DFT results

Formula; Symmetry; Theory; Result
InTiZrN; P63mc, hexagonal; r2SCAN; "density 7.01 g/cm³; energy above competing phases 29 meV/atom; cohesive energy 5.58 eV/atom; states at Fermi level 0.46 per eV per atom"
RuBiO4; P21/c, monoclinic; r2SCAN; "density 8.21 g/cm³; energy above competing phases -19 meV/atom; cohesive energy 4.52 eV/atom"